crystal  symmetry  case  theory  remark  vacuum work function [eV]
La3Bi2S  P-3m1  (11-20) surface, 8.9 Å film  SCAN+rVV10  doubtful  3.33
CrB-type scandium monosilicide  -  (100) slab, 7.9 Å film  r2SCAN meta-GGA  -  4.02
BaSrPdAl  #160  (11-20) slab, 6.6 Å film  DFT (PBEsol)  -  2.74
TiCoP  #62  (001) slab, 13.5 Å film  HISS  -  3.44
Ni3Sn2Sb  #63  (100) slab, 17.7 Å film  EV93  -  3.99
Cu8In  I4/mmm  (100) surface, 15.5 Å film  DFT-LDA  -  4.40
LaAu2GaSn  P4/nmm  (100) surface, 4.5 Å film  r2SCAN meta-GGA  -  3.66
Sc2S3 (scandium(III) sulfide)  -  Bi(S) (3-fold site) in a sheet, 1 in 21  TASK  doubtful  5.31
SrCo2Sb2  #139  (101) slab, 12.0 Å film  BEEF-vdW  doubtful  4.62
ZrIn2Al  #139  (100) slab, 8.2 Å film  HISS  -  4.23
LiZrPtGa  #216  (110) slab, 11.1 Å film  r²SCAN+rVV10  -  3.30
V4W3  #139  (001) slab, 10.6 Å film  optB88-vdW  -  3.74
NbWMoSe6  #8  2D form, 2 layers  rev-vdW-DF2  -  5.63
CaFePN  P4/nmm  (100) surface, 5.4 Å film  vdW-DF-cx  -  3.33
TaRu5  #189  (10-10) slab, 16.4 Å film  DFT (PBEsol)  -  4.62
CoCr2Te4  C2/m  (001) surface, 11.6 Å film  r²SCAN+rVV10  -  4.97
ScHfRhZn  #99  (110) slab, 6.9 Å film  DFT-LDA  -  3.71
TiMo4  #166  (0001) slab, 13.6 Å film  r²SCAN+rVV10  -  4.02
CaCu9Cd2  -  (100) film, about 8 Å thick  r2SCAN meta-GGA  -  4.41
Ta2Nb2CN3  P-3m1  (11-20) surface, 7.7 Å film  HSE12  -  4.01
RuCuAl2  #225  (110) slab, 6.3 Å film  HSE06 hybrid DFT  -  4.79
Au5Zn4Ge  P4/mmm  (110) surface, 9.1 Å film  HSE06 hybrid DFT  -  4.74
Pt3Zn2  -  (0001) film, about 11 Å thick ({111} on the underlying cubic axes), with Ni for the outermost Pt  r2SCAN meta-GGA  -  4.55
MnB (manganese monoboride)  #63  (001) slab, 13.2 Å film  r²SCAN+rVV10  -  4.61